compound  space group  system  functional  remark  result
monoclinic Ba₃Ag₂Sn₂ intermetallic  C2/m  -  PBEsol  -  average volume per atom 34 A^3/atom
rhombohedral Cs₅AuAs₂ (cesium gold arsenide)  R-3m  -  PET-OMAD-S (machine-learned potential)  -  bulk elastic modulus 17 GPa
Cu8Si  I4/mmm  (100) surface, 7.5 Å film  HSE12  doubtful: it includes the strain energy of another functional's geometry  surface energy σ 1.5 J/m2
tetragonal Ce₄TeSe₃Cl₄  I4mm  -  SevenNet-l3i5 (machine-learned potential)  -  shear modulus (VRH average) 24.41 GPa; modulus of elasticity (Hill average) 63.67 GPa; highest Gamma-point phonon wavenumber of the calculated cell 261.5 cm⁻¹; enthalpy of mixing ΔH_mix from the P4/nmm end members CeTeCl and CeSeCl 15.34 meV per atom; Voigt-Reuss-Hill Poisson ratio ν_VRH 0.304; longitudinal wave velocity of the polycrystalline aggregate 3.864 km s⁻¹
hexagonal GaSc₄C₂Sb  P-6m2  V_Sb[0] center, 32-site supercell, all Δμ = 0 relative to the elemental phases  r2SCAN+SOC  doubtful: it includes the strain energy of another functional's geometry  E_f 1.4 eV
rhombohedral Co₂Cu₂Al intermetallic  R-3m  -  vdW-DF2  doubtful: a missing or small moment may come from starting with too little spin, or none  electronic density of states near the Fermi level (within about 0.4 eV) 0.927 states/eV per atom
FeGeO₃ clinopyroxene (001) surface  C2/c  10.0 Å thick  r2SCAN+rVV10  doubtful: it includes the strain energy of another functional's geometry  surface energy σ 1.4 J/m2
tetragonal Nb₅Fe intermetallic  P4/mmm  -  PBEsol  doubtful  magnetic moment 0.1 Bohr magnetons per atom
Mg3RuPd2Sn3  P-62m  -  r2SCAN  -  calculated band-gap energy 0.0 eV
triclinic SnIn₅Sb₃Te  P1  V_Sb[0] center (site 1 of 3), periodic cell with 30 atoms  PBEsol  -  average nearest-neighbor outward relaxation at the defect site -0.310 Å; largest displacement of a host atom 1.042 Å
rhombohedral MgPt₂Zn₂Ga₂ intermetallic  R-3m  -  r2SCAN  -  calculated band-gap energy 0.0 eV
TiSe₂ (titanium selenide)  -  film, in (001) orientation,, approximately 8 Å thick, with Te on the outermost Se sites  PBEsol  -  mean nearest-neighbor separation 2.545 Å; distance between the outermost atomic planes 6.835 Å; nearest-neighbour separation between a substitutional atom and the host film 2.669 Å
tetragonal LaMnGe (lanthanum manganese germanide)  P4/nmm  V_Ge[0] center, 24-site supercell, all Δμ = 0 relative to the elemental phases  r2SCAN  doubtful: it relaxed to a cell whose proportions differ from the given one's by over 8%  E_f 3.3 eV
trigonal Pb₆Se₅Te (10-10) surface  P-3m1  7.5 Å thick  MS0  -  CBM depth below vacuum 4.1 eV
ilmenite-type SnZnO₃ (0001) surface  R-3  18.7 Å thick  PBEsol  -  CBM depth below vacuum 5.2 eV
monoclinic Zn₇S₄Se₃  Cm  Al_Zn center (site 4 of 7), 1/14 substitution  PBEsol  doubtful: the cell, or its vacuum, may be too small for this result  substitution energy E_sub 1.1 eV